DFT results

HSEsol gives a neutral bromine vacancy (site 2 of 3) in VNa₃Br₆ (space group C2) (30-atom cell) a theoretical gap between the highest occupied and lowest unoccupied levels of 0.703 eV, a total magnetic moment per cell of 7 μB and a highest spin magnetic moment among all atomic sites of 2.618 μB.
HISS gives a neutral oxygen vacancy (site 1 of 3) in trivanadium heptaoxide (space group Pmmn) (40-atom cell) a theoretical gap between the highest occupied and lowest unoccupied levels of 1.213 eV, a total magnetic moment per cell of 6 μB and a highest spin magnetic moment among all atomic sites of 1.439 μB.
r2SCAN+D4 gives a neutral Ga-on-Sb antisite (next to 1 Ga and 3 In) in In3Ga3As4Sb2 (space group Pm) (24-atom cell) a theoretical gap between the highest occupied and lowest unoccupied levels of 0.000 eV.
DFT (LDA) gives tin substituting for antimony in ordered In₀.₇₅Al₀.₂₅P₀.₅Sb₀.₅ (space group Cmm2) (1 in 8) a theoretical gap between the highest occupied and lowest unoccupied levels of 0.000 eV.
RS-DDH gives a neutral Br vacancy in Cs2BrClF2 (space group I4mm) (30-atom cell) a theoretical gap between the highest occupied and lowest unoccupied levels of 4.661 eV, a total magnetic moment per cell of 1 μB and a highest spin magnetic moment among all atomic sites of 0.536 μB.
HSE06+D3(BJ) gives O substituting for Cl (site 2 of 2) in Cu2SnCl6 (space group R3) (1 in 24) a theoretical gap between the highest occupied and lowest unoccupied levels of 1.735 eV, a total magnetic moment per cell of 1 μB and a highest spin magnetic moment among all atomic sites of 0.598 μB.
hybrid DFT (HSE06) predicts that copper substituting for palladium (6-fold site) in TlPd₂Se₃ (space group P3̄m1) (1 in 12) (remark: doubtful) has a theoretical gap between the highest occupied and lowest unoccupied levels of 0.000 eV.
DFT-PBEsol gives a neutral arsenic vacancy (next to 4 Ga) in ordered In₀.₆Ga₀.₄As₀.₄Sb₀.₆ (space group Imm2) (30-atom cell) a theoretical gap between the highest occupied and lowest unoccupied levels of 0.000 eV and a theoretical largest gap near EF of 0.202 eV.
hybrid DFT (HSE06) gives AuRbTe (space group P6₃/mmc) a theoretical gap between the highest occupied and lowest unoccupied levels of 0.046 eV.
hybrid DFT (HSE06) gives Si substituting for Fe in rhombohedral BiFeO3 (space group R3c) (1 in 6) a theoretical gap between the highest occupied and lowest unoccupied levels of 1.353 eV, a total magnetic moment per cell of 4 μB and a highest spin magnetic moment among all atomic sites of 4.127 μB.
hybrid DFT (HSE06) predicts that bromine substituting for selenium in stannite copper cadmium germanium selenide (space group I4̄2m) (1 in 16) has a theoretical gap between the highest occupied and lowest unoccupied levels of 0.000 eV.
N12-SX gives aluminum substituting for germanium in InGeO₃ (space group P3̄1m) (1 in 6) a theoretical gap between the highest occupied and lowest unoccupied levels of 1.348 eV, a total magnetic moment per cell of 1 μB and a highest spin magnetic moment among all atomic sites of 0.246 μB.